First-principles data

formation of cyclo[CH(SiCl2)CHCHCHCH]* and Cl* from cyclo[CH(SiCl3)CHCHCHCH]* on the Si termination of tetragonal MoSi2(112) by harmonic transition-state theory on rev-vdW-DF2 (remark: this method missed its lab check on barriers; the surface itself rearranges) => log10 of the backward rate constant in site⁻¹ s⁻¹ at 300 °C and unit coverages -8.1
reaction [Co(NH3)(H2O)5]³⁺ ⇌ [Co(NH3)(OH)(H2O)4]²⁺ + H⁺ in aqueous solution by ωB97M-V/SMD//B3LYP-D4 with no outer waters and a literature proton hydration energy (remark: this method missed its lab check; the method's mean absolute error on like measurements is 4.1 log units) => acid dissociation constant (pKa) at 25 °C -6.2, standard Gibbs free energy of reaction at 25 °C -35.2 kJ mol⁻¹
gas-phase dissociative electron attachment e⁻ + MeNHNH2 → NH2NHCH2⁻ (as loosely held pieces) + H, parent molecule: methylhydrazine by ωB97M-V//ωB97X-D3(BJ) (remark: not checked against measurements) => 0 K thermochemical limit for the reaction 2.53 eV
p(2×2) buckled-dimer reconstruction of clean Si(100), band of the antisymmetric deformation of CH3 bonded to Si (mixed with the umbrella of CH3 bonded to N; 6 modes per cell) at the reacting site after the step SiMe3(NMe2) → SiMe3* + NMe2*, in-plane cell area of 1.2 nm² by PBEsol (remark: not checked against measurements; the product may have lower forms; rough, from few k-points) => IR intensity per cell summed over both in-plane directions 64 km/mol